Simulation summary

BiSbS₃ (Pnma, no. 62), spin-restricted by r2SCAN+rVV10 -> density 5.72 g/cm³, cohesive energy 3.30 eV/atom
Sc₂SbTe₅ (P3m1, no. 156) by r2SCAN+rVV10 -> density 5.68 g/cm³, energy above competing phases 76 meV/atom, cohesive energy 3.83 eV/atom, states at Fermi level 0.29 per eV per atom
YMgFeCo3 (R3m) by DFT-r2SCAN -> density 6.52 g/cm³, energy above competing phases 91 meV/atom, cohesive energy 4.18 eV/atom, states at Fermi level 0.65 per eV per atom
Mg₃Sb₂As₄ (I4₁22, no. 98) by r2SCAN+rVV10 -> density 4.34 g/cm³, energy above competing phases 124 meV/atom, cohesive energy 2.91 eV/atom